| compound | symmetry | system | method | remark | highest-frequency Γ mode without LO–TO splitting [1/cm] |
|---|---|---|---|---|---|
| RbAgI2 | P-3m1 | under an applied pressure of 2 GPa | DFT (PBEsol) | without LO-TO splitting | 114 |
| AlBa2NbO6 | P4/mmm | - | DFT (PBEsol) | without LO-TO splitting | 685 |